Simulation summary

Sc3IrGa2Al3 in P-62m, (10-10) surface, 23.0 Å film
functional: PBEsol
surface energy: 1.8 J/m²

Mg5Ni in P4/mmm, (101) surface, 9.0 Å film
functional: HSE06
work function: 3.3 eV